Simulation summary

| compound | symmetry | functional | result |
|---|---|---|---|
| C12H11NO2S | P-1 | r2SCAN+rVV10 | mean Bader charge (C) 0.20 e; mean Bader charge (H) 0.07 e; mean Bader charge (O) -1.15 e; mean Bader charge (N) -1.31 e; mean Bader charge (S) 0.46 e |
| NbFe4Pt5 | P4/mmm | DFT (r2SCAN) | plasma frequency 4.85 eV; rms Fermi velocity 4.58 ×10⁵ m/s; resistivity times mean free path 10.4 ×10⁻¹⁶ Ω m²; lowest plasma frequency 2.61 eV; highest plasma frequency 5.64 eV; resistivity times mean free path along best axis 7.67 ×10⁻¹⁶ Ω m² |
| orthorhombic In3Nb12Ta | Pmmm, #47 | DFT (r2SCAN) | absorption of a small sphere in water (400 to 700 nm) 13 μm²/μm³; absorption of a small sphere in water (700 to 1350 nm) 3.7 μm²/μm³ |
| monoclinic Co6FeSi3 | P2_1/m, #11 | DFT (r2SCAN) | states at the Fermi level 0.22 per eV per atom |
| KNa3Cu2P2 | Pm | DFT (r2SCAN) | distance to the next valence band 0.03 eV |
| hexagonal BiPtSr | P-6m2, #187 | r2SCAN+rVV10 | mean Bader charge (Sr) 1.44 e; mean Bader charge (Pt) -1.16 e; mean Bader charge (Bi) -0.28 e |
| tetragonal Pd5Sc4La | P4/mmm, #123 | DFT (r2SCAN) | resistivity times mean free path along worst axis 41.3 ×10⁻¹⁶ Ω m² |
| MgF2 | I41/amd | DFT (r2SCAN) | hole mass (in the ab plane) 3.7 m_e |
| tetragonal KCmTe4 | P4/nbm, #125 | r2SCAN+rVV10 | mean Bader charge (K) 0.80 e; mean Bader charge (Cm) 1.60 e; mean Bader charge (Te) -0.60 e |
| trigonal Bi2PmLi3 | P-3m1, #164 | DFT (r2SCAN) | states at the Fermi level 0.027 per eV per atom |
| tetragonal InAg4Sr2Ge3 | P-4m2, #115 | DFT (r2SCAN) | unscreened plasma energy of free electrons 4.90 eV; least unscreened plasma energy over polarisations 4.19 eV; lowest plasmon 12.23 eV; plasmonic quality −ε1/ε2 at 633 nm 1.1; sunlight absorbed by an opaque piece 36 %; daylight through a 10 nm film 51 % |
| orthorhombic AlGa2PtSc3Ge2 | Amm2, #38 | DFT (r2SCAN) | electrons per atom (filled shells, Ge 4p) 3.2; band centre from the Fermi level (filled shells, Ge 4p) -3.66 eV |